First-principles data

Crystal & Symmetry & Functional & Result \\
\hline
K$_2$NaScCl$_6$ & Fm-3m & r2SCAN+rVV10 & mean atomic volume 26.6 Å3/atom \\
RbAgF$_6$ & R-3 & r2SCAN & density ρ 4.08 g/cm^3; energy above the convex hull of competing phases -41 meV atom⁻¹; cohesive energy of the solid 2.63 eV atom⁻¹ \\
RbMn$_2$I$_5$ & C2 & r2SCAN & largest atomic magnetic moment 4.36 μ_B; saturation magnetic polarisation J$_s$ 0.00 T; energy by which FM order is favored over the best competing order -36.9 meV per magnetic atom \\
Fr$_2$CsTe$_2$ & R-3m & HSE06 & computed E$_g$ 1.81 eV \\
Cs2HgPdF6 & I4/mmm & r2SCAN+rVV10 & total magnetic moment per atom 0.00 μB per atom \\
K2TiSe3 & Cmc21 & PBE & density ρ 3.22 g/cm^3; cohesive energy of the solid 3.73 eV atom⁻¹ \\
Cs2AgMnCl6 & I4/mmm & r2SCAN+U & mean atomic volume 27.0 Å3/atom \\
CaV(BO3)2 & P-1 & r2SCAN & density ρ 3.38 g/cm^3; energy above the convex hull of competing phases 47 meV atom⁻¹; cohesive energy of the solid 6.42 eV atom⁻¹ \\